DFT results

Task: estimate the PBEsol result for BaZn2As2 in P-3m1, trigonal (biaxially strained by +2% in the (0001) plane).
Answer: reflectance at 589 nm 41.54 %, refractive index at 589 nm 3.795, extinction coefficient at 589 nm 1.724, refractive index at 193 nm 0.975 and extinction coefficient at 193 nm 2.205